DFT results

Compound & Functional & Result \\
\hline
AlN(10$\bar{1}$0)/Nb$_{2}$O$_{5}$(001) heterojunction, lattice match 2 & r2SCAN+rVV10 with HSE06 band edges & band offset VBM(AlN) − VBM(Nb$_{2}$O$_{5}$) 1.97 eV; band offset CBM(AlN) − CBM(Nb$_{2}$O$_{5}$) 3.51 eV \\
BaZnO$_{2}$(10$\bar{1}$0)/Bi$_{2}$O$_{2}$Se(101) heterojunction & r2SCAN+rVV10 with HSE06 band edges & band offset VBM(BaZnO$_{2}$) − VBM(Bi$_{2}$O$_{2}$Se) -0.748 eV; band offset CBM(BaZnO$_{2}$) − CBM(Bi$_{2}$O$_{2}$Se) 2.28 eV \\
TiO$_{2}$(112) (I4$_{1}$/amd)/MoO$_{3}$(100) heterojunction & r2SCAN+rVV10 with HSE06 band edges & band offset VBM(TiO$_{2}$) − VBM(MoO$_{3}$) 1.92 eV; band offset CBM(TiO$_{2}$) − CBM(MoO$_{3}$) 2.31 eV \\
P63mc AlN(10-10) on R-3c TeO3(10-11) & r2SCAN+rVV10 with HSE06 band edges & band offset VBM(AlN) − VBM(TeO$_{3}$) 1.82 eV; band offset CBM(AlN) − CBM(TeO$_{3}$) 4.32 eV \\